DFT results

InGa2Al3As6 (P3m1, no. 156), +1.6% strain along the [11-20] axis, no transverse cell relaxation
functional: r²SCAN+D3(BJ)
computed minimum vertical band gap: 0.885 eV

Hf2TiPd4P4 (Pm), -2.25% uniaxial strain along [001]
functional: PET-OMat-S (machine-learned potential)
volume: 16 Å^3/atom